When an R-type WS2 homobilayer switching from AbA BcB to AbA CaC stacking by interlayer sliding (biaxially strained by +4%, stacking written from the bottom layer up, anion sites capitalized) is calculated with rev-vdW-DF2 (remark: not checked against measurements), the strained lattice constant a (fixed at the isolated layer's value at this strain) is 3.297 Å, the change in the vacuum-to-vacuum electric potential difference, top minus bottom is 149.1 mV, the switchable out-of-plane polarization P_2D (half the absolute change in dipole per area) is 0.660 pC/m, the 2D stiffness coefficient C11 of a single layer is 111.9 N/m and the 2D stiffness coefficient C12 of a single layer is 24.0 N/m.